Computed values

Formula; Symmetry; Case; measured; Functional; Remark; Result
Zr2MoWFe8 intermetallic; P3m1; -; -; DFT (PBEsol); doubtful; V/N 12.6 Å^3/atom
Nb2AsP; Imm2; uniaxially strained by -1% along [001]; -; DFT (PBE); -; V/N 16.8 Å^3/atom
In3GaSe2S2; P3m1; at 3 GPa; -; PBEsol+D3(BJ)+SOC; -; calculated direct band gap 0.573 eV
GaAl3As2Sb2; P3m1; -; -; SevenNet-0 (machine-learned potential); -; elastic modulus C44 20.05 GPa
zinc tin bromide ZnSnBr6; -; atomically thin sheet; -; PW91; -; electron affinity (EA) 5.19 eV
GeSe2; Fdd2; -; GeSe2 (amorphous): optical gap 2.1 eV (298 K); HSE06 hybrid DFT; -; calculated VBM–CBM gap 2.47 eV
MnGa4 intermetallic; Im-3m; -; -; DFT-LDA; -; magnetic moment 0.00 μB per atom
magnesium cadmium zinc selenide MgCd2Zn3Se6; P31m; uniaxially strained by +1.2% along [1-100]; -; DFT (PBEsol); -; electron band mass 0.10 m_0
barium tin zirconium oxide BaSnZr2O6; Amm2; -; -; HSE06 hybrid DFT; -; calculated direct band gap 4.528 eV
indium gallium phosphide InGaP2; Pmn2_1; (001) in-plane biaxial strain of -2.25%; "unstrained InGaP2 (phase not stated): band gap 1.86 eV (lattice-matched to GaAs; varies with ordering)"; HSE06@PBE; -; calculated VBM–CBM gap 1.63 eV
sodium manganese tantalum oxide Na3Mn2TaO6; Fddd; -; -; r2SCAN meta-GGA; -; calculated lowest unoccupied minus highest occupied band energy on the Brillouin-zone sampling grid (can exceed the band gap, 0 if smaller than 0.1 eV) 2.67 eV
Cd2Zn2S3Se; P3m1; uniaxially strained by +1.5% along [0001]; -; DFT (PBEsol); -; "energy difference ΔE with respect to the unstrained lattice 1.362 meV atom⁻¹; tension-positive uniaxial stress 1.390 GPa"
BaPbTiSnO6; Ama2; -; -; LAK; doubtful: it includes the strain energy of another functional's geometry; energy relative to the Imm2 ordering 1.318 meV atom⁻¹
Sc2InGaO6; R3; +3% shear strain between [0001] and [11-20]; -; DFT (PBEsol); -; electron band mass 0.47 m_0
fcc Ti; -; uniaxially strained by +1.6% along [110]; -; GFN1-xTB (tight binding); -; "energy difference ΔE with respect to the unstrained lattice 2.702 meV atom⁻¹; tension-positive uniaxial stress 2.579 GPa"
GeSi2; C2/m; uniaxially strained by +3.6% along [100]; -; GFN1-xTB (tight binding); without LO-TO splitting; highest-frequency Γ mode without LO–TO splitting 424 cm^-1
zinc selenide ZnSe; -; (001) in-plane biaxial strain of +2.4%; unstrained ZnSe (F-43m): electron mass 0.14 m_e (298 K); DFT (PBEsol); -; electron band mass 0.09 m_0
aluminum scandium indium nitride AlScInN3; C2/c; C2 ordering, 71% unlike pairs; -; DFT (PBEsol); -; ΔEf -0.98 eV atom⁻¹
NiAs-type IrSn; -; -; -; PET-OMAD-S (machine-learned potential); -; ΔEf -0.22 eV atom⁻¹
α-GeTe; -; at 1.5 gigapascals; GeTe (rhombohedral, R3m) at ambient pressure: highest zone-centre phonon 140 cm⁻¹ (A1 mode, Raman); DFT-LDA; without LO-TO splitting; highest-frequency Γ mode without LO–TO splitting 122 cm^-1
magnesium beryllium oxide MgBeO2; P3m1; -; -; SevenNet-0 (machine-learned potential); -; "arithmetic mean of the Voigt and Reuss shear moduli 49.91 GPa; isotropic Young's modulus in the Voigt–Reuss–Hill (VRH) scheme 133.4 GPa; elastic modulus C11 195.6 GPa; elastic modulus C12 109.1 GPa; elastic modulus C13 83.98 GPa; elastic modulus C33 289.5 GPa"
ScAlGa6O12; P1; +1.5% biaxial strain in the (001) plane; -; DFT (PBE); -; "energy difference ΔE with respect to the unstrained lattice 4.040 meV atom⁻¹; avg. in-plane stress (+ = tension) 3.924 GPa"
TiSi2O6; C2; lattice parameters set to Si2GeO6 values; -; DFT (PBEsol); -; "mean nearest-neighbour distance 1.644 Å; average Ti-site bond length (4 nearest neighbors) 1.801 Å"
Na3Y3Se5S; Cm; at 1 GPa; -; r2SCAN meta-GGA; -; "lattice constant a 7.069 Å; lattice parameter b 12.24 Å; unit-cell edge length c 7.202 Å; mass density 4.300 g cm⁻³; mean nearest-neighbour distance 2.846 Å; minimum distance from Na to its nearest neighbors 2.956 Å"